ordered Ga0.2Al0.8P0.8As0.2 (No. 160) was studied in r²SCAN, where its length of lattice vector a equals 3.895 angstrom, its cell parameter along the c axis equals 47.72 angstrom, its crystal density equals 2.992 g/cm^3, its mean nearest-neighbour (NN) spacing equals 2.374 angstrom, its shortest Ga–neighbor distance in the first coordination shell equals 2.368 angstrom and its d_max from Ga to its first coordination shell equals 2.380 angstrom.